First-principles data

* splitting of chemisorbed HCN into adsorbed CH and a nitrogen adatom on Si-terminated MoSi2(112) with the tetragonal structure: r²SCAN+rVV10//rev-vdW-DF2 (remark: the same calculation in rev-vdW-DF2 missed its lab check; the surface itself rearranges) activation energy (E_a) relative to the adsorbed reactant state 1.12 eV, apparent activation energy relative to the gas-phase reactant -0.70 eV
* the reaction ScCl3* → ScCl2* + Cl* on Al/Sc-terminated Al3Sc(111): r²SCAN+rVV10//rev-vdW-DF2 (remark: the same calculation in rev-vdW-DF2 missed its lab check) activation energy (E_a) relative to the adsorbed reactant state 0.73 eV, apparent activation energy relative to the gas-phase reactant -2.38 eV
* reaction Zr(CH3NCH2)(N(CH3)2)2(Cp)* → Zr(N(CH3)2)2(Cp)* + CH3NCH2* on Si-terminated ZrSi2(021) (axes c < a < b): optB88-vdW//rev-vdW-DF2 (remark: the same calculation in rev-vdW-DF2 missed its lab check) activation energy (E_a) relative to the adsorbed reactant state 1.11 eV
* the reaction CHCC* → CH* + C2* on Si-terminated NbSi2(10-12): RPBE//rev-vdW-DF2 (remark: the surface itself rearranges) activation energy (E_a) relative to the adsorbed reactant state 1.39 eV
* reaction C2H2* → 2 CH* on Si-terminated MnP-type RhSi(011) (axes b < a < c): rev-vdW-DF2 (remark: this method missed its lab check) activation energy (E_a) relative to the adsorbed reactant state 2.44 eV, apparent activation energy relative to the gas-phase reactant 0.25 eV
* reaction Al(iPr-amd)(C2H5)2* → Al(iPr-amd)(C2H5)* + C2H5* on Al/Co-terminated CoAl(110), iPr-amd: N,N'-diisopropylacetamidinate: optB88-vdW//rev-vdW-DF2 (remark: the same calculation in rev-vdW-DF2 missed its lab check; the saddle has no imaginary mode on a rigid slab) activation energy (E_a) relative to the adsorbed reactant state 0.31 eV, apparent activation energy relative to the gas-phase reactant -1.15 eV
* SiH3_ad → SiH2_ad + H_ad on δ-Ni2Si (100) (Ni-terminated, axes b < a < c): optB88-vdW//rev-vdW-DF2 (remark: the same calculation in rev-vdW-DF2 missed its lab check) activation energy (E_a) relative to the adsorbed reactant state 0.41 eV
* *SiFI3 → *SiI3 + *F on TaSi2(10-12) (Si-terminated): r²SCAN+rVV10//rev-vdW-DF2 (remark: the same calculation in rev-vdW-DF2 missed its lab check; the path may rise further; only an estimate, as no saddle converged; further bonds break past the saddle) activation energy (E_a) relative to the adsorbed reactant state 0.39 eV, apparent activation energy relative to the gas-phase reactant -0.25 eV